Calculated properties

Task: estimate the r2SCAN on HSE06 geometries result for vanadium substituting for aluminum in sapphire (aluminum oxide) (charge +1, spin 1/2, about C1 symmetry, nucleus: Al with 6 O at 1.83 to 2.00 Å, 2.83 Å from the atom with the most spin) (remark: the isotropic part lacks core polarization).
Answer: isotropic component of the aluminum-27 hyperfine interaction 14.5 MHz and ²⁷Al dipolar hyperfine coupling b (A∥ = a_iso + 2b) 1.13 MHz

Task: estimate the DD-PBE0 on HSE06 geometries result for the zinc–beryllium complex (Zn(Al)–Be(Al)) in wurtzite aluminum nitride (charge +1, spin 3/2, about Cs symmetry, nucleus: Al with 4 N at 1.87 to 1.90 Å, 1.89 Å from the atom with the most spin, mean of 2 alike) (remark: a lower, rearranged state exists; a state with opposed spins is lower; the ground state is unsure; the isotropic part lacks core polarization).
Answer: isotropic component of the aluminum-27 hyperfine interaction -9.04 MHz and ²⁷Al dipolar hyperfine coupling b (A∥ = a_iso + 2b) 0.37 MHz